DFT results

According to DFT-r2SCAN, the (100) surface plane of HfSe (space group I41md) (thickness t = 5.3 Å) has a specific surface energy of 1.47 J m⁻².

At the PET-MAD-S 1.6 (machine-learned potential) level, a Se-for-P substitution (SeP) (site 2 of 2) in Cd2Sn2P3Sb (space group C2) (1 out of 12) shows a ΔE_sub of -0.52 eV.

At the DFT-r2SCAN level, the (010) surface plane of Sc3GeTe2 (space group Fddd) (thickness t = 8.5 Å) shows an electronic density of states near the Fermi level (within about 0.2 eV) of 0.399 states/eV per atom.

According to DFT-r2SCAN, the (10-10) surface plane of MgPdF6 (space group R-3) (thickness t = 4.3 Å) has a specific surface energy of 0.84 J m⁻².

According to PET-MAD-S 1.6 (machine-learned potential), Cd4ZnSTe2Se2 (space group C2) has a G_Hill of 16.62 GPa, a VRH-averaged elastic modulus E of 44.60 GPa, a frequency of the highest optical mode at Γ in the computed cell of 267.1 cm-1, a ΔE_mix vs. Imm2 Cd4ZnSTe4 and Imm2 Cd4ZnSSe4 of 7.988 meV/atom, a Poisson's ratio from the Hill-averaged bulk and shear moduli of 0.341 and a polycrystalline longitudinal elastic wave velocity v_l of 3.555 km s⁻¹.

At the DFT-HSE06 level, a neutral Sb-on-P antisite (SbP) in Sr4SbP2 (space group I-42d) (supercell of 28 atoms) shows an electronic density of states near the Fermi level (within about 0.4 eV) of 0.605 states/eV per atom.

At the DFT-r2SCAN level, the (110) surface plane of CoNi2Cu (space group P4/mmm) (thickness t = 3.5 Å) shows an electronic density of states near the Fermi level (within about 0.2 eV) of 1.016 states/eV per atom, a spin polarisation near the Fermi level of -71.17 % and a highest spin magnetic moment among all atomic sites of 2.097 μ_B.

At the DFT-PBEsol level, a neutral Ga-on-Si antisite in Ta5Ga2Si (space group Fmmm) (32-atom cell, from the pure elements) (remark: doubtful: it relaxed to a cell whose proportions differ from the given one's by over 8%) shows a formation energy E_f of 1.03 eV.

At the DFT-HSE06 level, the (100) surface of Tl2CdGeS4 (space group I-42m) (3.8 Å film) shows an ionization energy of 6.17 eV.

According to DFT-r2SCAN, a neutral Ag-on-Zn antisite (next to 4 Ag and 8 Zn) in Ag4Zn3 (space group I4/mmm) (35-atom cell) (remark: doubtful) has an electronic density of states near the Fermi level (within about 0.4 eV) of 0.269 states/eV per atom.

According to rVV10, a Pb-for-Bi substitution (PbBi) (site 3 of 4) in ScBi4SbTe9 (space group Cm) (1 out of 12) has a ΔE_sub of 0.09 eV.

At the DFT-r2SCAN level, a neutral S vacancy (2-fold site) in In2Ga3P3S3 (space group Pm) (33-atom cell) shows a calculated max. energy gap near E_F of 1.152 eV and a calculated energy of the lowest unoccupied state relative to the highest occupied state of 1.152 eV.

According to SCAN+rVV10, the (001) surface of Pt2Cu (space group I4/mmm) (11.2 Å film) (remark: doubtful: it includes the strain energy of another functional's geometry) has a specific surface energy of 2.43 J m⁻².

According to rev-vdW-DF2, CaMgPt2Al (space group I-4m2) (remark: doubtful: it includes the strain energy of another functional's geometry) has a formation energy per atom of -0.87 eV per atom.

According to DFT-r2SCAN, the (010) surface plane of BaMgO2 (space group Pnma) (thickness t = 6.9 Å) (remark: doubtful: it includes the strain energy of another functional's geometry) has a specific surface energy of 0.86 J m⁻².

According to DFT-r2SCAN, Hf5ScRu4Ga2 (space group I4/mmm) has a bulk modulus K of 164 GPa.

According to DFT-PBEsol, neutral H at an interstitial site (H_i) in CaYIr4 (space group F-43m) (supercell of 24 atoms) has an electronic density of states near the Fermi level (within about 0.4 eV) of 0.743 states/eV per atom.

According to DFT-PBEsol, the (311) surface plane of PtAg3 (space group Pm-3m) (thickness t = 4.8 Å) has a specific surface energy of 1.39 J m⁻².

According to HSE12s, the (11-20) surface plane of Sr2RhZn (space group R3m) (thickness t = 4.3 Å) (remark: doubtful) has a work function of 2.72 eV.

At the DFT (LDA) level, the (110) surface plane of MgAuIn (space group F-43m) (thickness t = 6.8 Å) shows an electronic density of states near the Fermi level (within about 0.2 eV) of 0.532 states/eV per atom.

At the DFT-HSE06 level, the (001) surface plane of Ni3Si4 (space group C2/m) (thickness t = 17.9 Å) shows a work function of 4.47 eV.

According to DFT-HSE06, a neutral missing Al atom (VAl) (site 1 of 3) in Ga5Al3P8 (space group Pm) (supercell of 32 atoms) (remark: doubtful: the run may have ended in a false, metastable or unconverged electronic or spin state) has a calculated energy of the lowest unoccupied state relative to the highest occupied state of 0.000 eV, a total spin magnetic moment of the cell of 0.500 μ_B and a highest spin magnetic moment among all atomic sites of 0.229 μ_B.

At the r²SCAN+D3(BJ) level, an atomically thin sheet of Zr2TaSe6 (space group C2/m) (1L) shows a work function of 5.06 eV.

At the r²SCAN+SOC level, the (010) surface of PtPd5 (space group C2/m) (8.2 Å film) shows an electronic density of states near the Fermi level (within about 0.2 eV) of 1.964 states/eV per atom.

According to DFT-r2SCAN, the (010) surface plane of BaPt2InSn (space group P21/m) (thickness t = 7.0 Å) has a work function of 3.42 eV.

At the OFR2 level, a W-for-Sb substitution (WSb) in Y8Sb3Te4S (space group R-3m) (1 out of 6) (remark: doubtful: it includes the strain energy of another functional's geometry) shows a ΔE_sub of 5.38 eV.

At the DFT-HSE06 level, an atomically thin sheet of Hf2TiSe6 shows an electron affinity (EA) of 5.01 eV.

According to PBEsol+SOC, a Te-for-Bi substitution (TeBi) in SrCuBi (space group P-6m2) (1 out of 8) has an electronic density of states near the Fermi level (within about 0.4 eV) of 0.311 states/eV per atom.

At the PET-MAD-S 1.6 (machine-learned potential) level, Ge substituting for Tl in Li3Tl (space group Fm-3m) (1 in 8) shows a ΔE_sub of -0.34 eV.

According to DFT-HSE06, BeCd3HgS5 (space group P1) has a ΔE_mix vs. I-4 BeCd4S5 and I-4 BeHg4S5 of -0.212 meV/atom.

At the rVV10 level, an atomically thin sheet of SbP (space group R3m) (1L) shows a direction-averaged hole mass m_h (harmonic mean) of 0.177 m0.

According to HSE12s, the (100) surface plane of MgAg2GeO4 (space group I-4) (thickness t = 7.5 Å) has a calculated electronic band gap of 2.29 eV.